Computed values

At the r²SCAN level, PdPt$_{3}$Cu$_{6}$ [#11] shows an average partial charge on palladium by Bader partitioning of -0.32 e, an average partial charge on platinum by Bader partitioning of -0.47 e and an average partial charge on copper by Bader partitioning of 0.29 e.
According to r²SCAN, V$_{3}$NiP$_{4}$ [#6] has an average partial charge on vanadium by Bader partitioning of 1.17 e, an average partial charge on nickel by Bader partitioning of 0.20 e and an average partial charge on phosphorus by Bader partitioning of -0.93 e.
At the r²SCAN level, Co$_{4}$Ni$_{7}$Pt [#2] shows an average partial charge on cobalt by Bader partitioning of 0.19 e, an average partial charge on nickel by Bader partitioning of 0.00 e and an average partial charge on platinum by Bader partitioning of -0.74 e.
At the r2SCAN+rVV10 level, CsAg$_{2}$InBr$_{6}$ [#146] shows an average partial charge on cesium by Bader partitioning of 0.85 e, an average partial charge on silver by Bader partitioning of 0.53 e, an average partial charge on indium by Bader partitioning of 1.52 e and an average partial charge on bromine by Bader partitioning of -0.57 e.
At the r2SCAN+rVV10 level, YAgTeSe [#4] shows an average partial charge on silver by Bader partitioning of 0.18 e, an average partial charge on yttrium by Bader partitioning of 1.92 e, an average partial charge on tellurium by Bader partitioning of -0.96 e and an average partial charge on selenium by Bader partitioning of -1.14 e.
At the r²SCAN level, ScFePt$_{6}$ [#123] shows an average partial charge on scandium by Bader partitioning of 1.72 e, an average partial charge on iron by Bader partitioning of 1.06 e and an average partial charge on platinum by Bader partitioning of -0.46 e.
At the r²SCAN level, Rh$_{5}$GaSn$_{2}$ [#55] shows an average partial charge on rhodium by Bader partitioning of -0.47 e, an average partial charge on gallium by Bader partitioning of 0.62 e and an average partial charge on tin by Bader partitioning of 0.87 e.
According to r²SCAN, AgAu$_{4}$Zn$_{2}$ [#139] has an average partial charge on silver by Bader partitioning of 0.12 e, an average partial charge on gold by Bader partitioning of -0.34 e and an average partial charge on zinc by Bader partitioning of 0.62 e.
At the r2SCAN+U level, W$_{2}$O$_{5}$ [#65] shows an average partial charge on tungsten by Bader partitioning of 2.90 e and an average partial charge on oxygen by Bader partitioning of -1.16 e.
According to r2SCAN+U, Tm$_{2}$V$_{2}$O$_{7}$ [#227] has an average partial charge on thulium by Bader partitioning of 2.24 e, an average partial charge on vanadium by Bader partitioning of 2.26 e and an average partial charge on oxygen by Bader partitioning of -1.28 e.
At the r²SCAN level, Ba$_{2}$YHO$_{3}$ [#129] shows an average partial charge on barium by Bader partitioning of 1.51 e, an average partial charge on yttrium by Bader partitioning of 2.12 e, an average partial charge on oxygen by Bader partitioning of -1.46 e and an average partial charge on hydrogen by Bader partitioning of -0.75 e.
At the r²SCAN level, MnRh4Ga3 [R-3m] shows an average partial charge on manganese by Bader partitioning of 0.88 e, an average partial charge on rhodium by Bader partitioning of -0.69 e and an average partial charge on gallium by Bader partitioning of 0.62 e.
According to r²SCAN, VCo$_{3}$In$_{2}$ [#123] has an average partial charge on vanadium by Bader partitioning of 1.01 e, an average partial charge on cobalt by Bader partitioning of -0.50 e and an average partial charge on indium by Bader partitioning of 0.24 e.
According to r²SCAN, Mg$_{6}$RhIn$_{2}$ [#189] has an average partial charge on magnesium by Bader partitioning of 1.43 e, an average partial charge on rhodium by Bader partitioning of -4.09 e and an average partial charge on indium by Bader partitioning of -2.25 e.
According to r²SCAN, Hf2TiSi2 [P4/mbm] has an average partial charge on hafnium by Bader partitioning of 1.24 e, an average partial charge on titanium by Bader partitioning of 1.02 e and an average partial charge on silicon by Bader partitioning of -1.75 e.
At the r²SCAN level, Zr4CoZn [P4/mcc] shows an average partial charge on zirconium by Bader partitioning of 0.75 e, an average partial charge on cobalt by Bader partitioning of -1.76 e and an average partial charge on zinc by Bader partitioning of -1.24 e.
At the r2SCAN+rVV10 level, C12H20AuN3Se [P-1] shows an average partial charge on nitrogen by Bader partitioning of -1.30 e, an average partial charge on hydrogen by Bader partitioning of 0.04 e, an average partial charge on gold by Bader partitioning of 0.09 e, an average partial charge on carbon by Bader partitioning of 0.25 e and an average partial charge on selenium by Bader partitioning of 0.11 e.
According to r²SCAN, SrSiS$_{3}$ [#12] has an average partial charge on strontium by Bader partitioning of 1.61 e, an average partial charge on silicon by Bader partitioning of 2.70 e and an average partial charge on sulfur by Bader partitioning of -1.44 e.
At the r²SCAN level, LaAuAl [#62] shows an average partial charge on lanthanum by Bader partitioning of 1.44 e, an average partial charge on gold by Bader partitioning of -2.34 e and an average partial charge on aluminum by Bader partitioning of 0.91 e.
According to r²SCAN, Na$_{2}$UTiN$_{4}$ [#10] has an average partial charge on sodium by Bader partitioning of 0.84 e, an average partial charge on uranium by Bader partitioning of 2.47 e, an average partial charge on titanium by Bader partitioning of 2.07 e and an average partial charge on nitrogen by Bader partitioning of -1.56 e.
According to r²SCAN, NaSrPaO$_{4}$ [#74] has an average partial charge on sodium by Bader partitioning of 0.90 e, an average partial charge on strontium by Bader partitioning of 1.59 e, an average partial charge on protactinium by Bader partitioning of 2.87 e and an average partial charge on oxygen by Bader partitioning of -1.34 e.
According to r²SCAN, Zr$_{3}$PdAu$_{2}$Al$_{3}$ [#189] has an average partial charge on zirconium by Bader partitioning of 1.67 e, an average partial charge on palladium by Bader partitioning of -3.13 e, an average partial charge on gold by Bader partitioning of -2.93 e and an average partial charge on aluminum by Bader partitioning of 1.33 e.
At the r²SCAN level, Ba$_{2}$BiZnO$_{5}$ [#36] shows an average partial charge on barium by Bader partitioning of 1.56 e, an average partial charge on bismuth by Bader partitioning of 2.08 e, an average partial charge on zinc by Bader partitioning of 1.23 e and an average partial charge on oxygen by Bader partitioning of -1.28 e.
At the r²SCAN level, ZrRhPt6 [P4/mmm] shows an average partial charge on zirconium by Bader partitioning of 1.95 e, an average partial charge on rhodium by Bader partitioning of 0.27 e and an average partial charge on platinum by Bader partitioning of -0.37 e.